Simulation summary

When MoCl5 adsorbed on a full inhibitor layer of trimethoxy(propyl)silane (bound by Si(nPr)(OMe)3 + H* → SiC5H13O2* + CH4O; 2.8 per nm²), less one molecule per cell, on amorphous SiO2 with 4.1×10¹⁴ OH/cm² (1.45 nm² cell) is calculated with r2SCAN+rVV10 (remark: not checked against measurements; one patch of a glass that a learned potential made; the slab has a lower form), the molecular adsorption energy (negative if bound) is -1.16 eV.